According to r²SCAN, Mg2Hf3Ta2N8H2 [#164] has a formation energy of -1.40 eV per atom.

According to r2SCAN+rVV10, ZnTiSb2O6 [#2] has a formation energy of -2.07 eV per atom.

According to r2SCAN+U, Cu2SiO4 [#141] has a formation energy of -1.75 eV per atom.

At the r2SCAN+rVV10 level, ZnSeF6 [P-31c] shows a formation energy of -2.12 eV per atom.

According to r²SCAN, Ta4Ge [#82] has a formation energy of -0.16 eV per atom.

According to r²SCAN, LaV2Cu2 [#156] has a formation energy of -0.01 eV per atom.

At the r²SCAN level, Zr4MnBi2 [I4/mcm] shows a formation energy of -0.41 eV per atom.

At the r2SCAN+rVV10 level, Sn4As2Se [#166] shows a formation energy of -0.17 eV per atom.